Calculated properties

r2SCAN+rVV10 run on Sn5Te4S (R3m), (11-20) surface finished: E_surf = 0.44 J/m²
r²SCAN run on Pd4AuB(111) slab (C2/m) finished: E_surf = 1.53 J/m²